- LiAl$_{4}$B$_{3}$ (space group P-3m1, trigonal): r2SCAN meta-GGA total magnetic moment per atom 0.00 μB per atom
- ordered CaIn$_{1.5}$Al$_{0.5}$ (space group P3m1, trigonal): r2SCAN meta-GGA cell volume per atom 25.8 A^3/atom
- Zr6AuIn (space group Fm-3m): r2SCAN meta-GGA ΔH$_{f}$ -0.28 eV atom⁻¹
- BeTiO$_{3}$ (space group Amm2, orthorhombic): r2SCAN meta-GGA ΔH$_{f}$ -3.08 eV atom⁻¹
- Rb2H (space group R-3m): r²SCAN+rVV10 minimum plasma frequency over polarization directions 0.74 eV, solar absorptivity of a planar surface 64 %, −Re(ε)/Im(ε) at a wavelength of 1064 nm 0.00, reflectivity at 1064 nm 65 %, T$_{vis}$ (daylight, 10 nm thick film) 87 %, ΔR between polarizations at 1064 nm 48 points
- Li3BaCd2P3 (space group P63/mmc): the Wannier-Mott model (on r²SCAN's masses and permittivity) Wannier exciton Bohr radius a$_{X}$ 61.7 Å, E$_{b}$ (Wannier-Mott) 0.012 eV
- Cu5Te3Se2 (space group Pmmn): r²SCAN+rVV10 cell volume per atom 21.2 A^3/atom
- NaInSe$_{2}$ (space group R-3m, rhombohedral): r2SCAN meta-GGA total magnetic moment per atom 0.00 μB per atom
- InAlTe$_{3}$ (space group Cc, monoclinic): HSE06 hybrid DFT theoretical energy gap 1.84 eV
- K$_{2}$NaP (space group F-43m, cubic), temperature: 600, doping: 21: a constant relaxation time in r²SCAN with spin-orbit coupling p-type Seebeck coefficient S (CRTA, p = 10²¹ cm⁻³, T = 600 K) 251 μV/K
- Zr$_{2}$BN (space group Cmcm, orthorhombic): r²SCAN+rVV10 ΔH$_{f}$ -1.42 eV atom⁻¹
- Li5Ni3N3 (space group P-62m): DFT (PBE) ΔH$_{f}$ -0.37 eV atom⁻¹
- Ag$_{2}$HgBr$_{4}$ (space group P-42m, tetragonal): TASK theoretical energy gap 2.15 eV
- Tl$_{2}$ZnI$_{4}$ (space group P2$_{1}$, monoclinic): r2SCAN meta-GGA ΔH$_{f}$ -0.75 eV atom⁻¹
- CrP$_{2}$ (space group Cmc2$_{1}$, orthorhombic): r2SCAN meta-GGA pressure derivative of the highest zone-centre vibrational frequency 3.71 cm⁻¹ per GPa, Grüneisen constant of the highest-wavenumber vibration at the Brillouin zone centre 1.16, pressure derivative of the highest Raman-active phonon frequency 3.71 cm⁻¹ per GPa, smallest zone-centre mode Grüneisen parameter γ$_{i}$ (ω > 50 cm⁻¹) 0.95, B (hydrostatic compression) 170 GPa
- Rb2LiRhH6 (space group P-3m1): the Bethe-Salpeter equation (on r²SCAN's bands) total oscillator strength of the lowest bright exciton 0.87 per nm³, singlet–triplet energy gap ΔE$_{ST}$ 295.6 meV, first bright exciton's oscillator strength in its most strongly absorbed polarisation 1.3 per nm³, Bethe-Salpeter binding energy E$_{b}$ of the first singlet exciton 2.164 eV, E(first bright exciton) − E(S$_{1}$) 1334 meV